First-principles data

Task: estimate the r2SCAN meta-GGA result for 2H-YCuO2 (P63/mmc) (-1.2% biaxial strain in the (10-10) plane) (remark: doubtful).
Answer: hole mass (harmonic mean over directions) 4.028 m_e

Task: estimate the PET-MAD-S 1.6 (machine-learned potential) result for ZrIrPb (P-62m) (remark: without LO-TO splitting).
Answer: top optical phonon 182 cm-1

Q: What does rMS-RPBEl give for ordered CsSrP$_{0.5}$As$_{0.5}$ (No. 99) ((001) biaxial strain, ε = -1.5%)?
A: The volume is 42 Å³/atom.

Task: estimate the rev-vdW-DF2 result for TaMoIrRh (Pmmm).
Answer: elastic Debye temperature 390.8 K

Q: What does DFT (PBEsol) give for β-BaHfP$_2$O$_8$?
A: The lowest optical phonon at the zone centre (negative if imaginary) is -49.70 cm⁻¹, the onset of strong absorption (10 per μm) is 5.375 eV, the reflectance at 589 nm is 8.400 %, the refractive index at 589 nm is 1.816, the extinction coefficient at 589 nm is 0.000 and the refractive index at 193 nm is 1.829.

Q: What does PBEsol0 give for SnHgSe$_2$ (No. 156)?
A: The computed band gap is 1.0 eV.

Q: What does r2SCAN meta-GGA give for ZnSnBi$_2$ (No. 59) (under uniaxial strain of +2% in the [001] direction)?
A: The volume is 28 Å³/atom.

Q: What does DFT (PBEsol) give for Rh$_3$Co$_{13}$ (No. 35) ((010) biaxial strain, ε = +2%)?
A: The density of states within about 0.4 eV of the Fermi level is 1.149 states/eV per atom, the spin polarisation near the Fermi level is -27.18 %, the largest spin moment on one atom is 1.681 μB and the mean in-plane stress, positive in tension is 8.799 GPa.

Task: estimate the HISS result for CaAgZnSi2 (I-4m2).
Answer: volume 19 Å³/atom

Task: estimate the r2SCAN meta-GGA result for ordered Si$_{0.5}$Ge$_{1.5}$N$_2$O (No. 1).
Answer: volume 13 Å³/atom

Task: estimate the r2SCAN meta-GGA result for ZrIrAs (No. 215).
Answer: volume 20 Å³/atom

Q: What does SevenNet-0 (machine-learned potential) give for GdCN2F (Cmcm)?
A: The lowest optical phonon at the zone centre (negative if imaginary) is 84.79 cm⁻¹.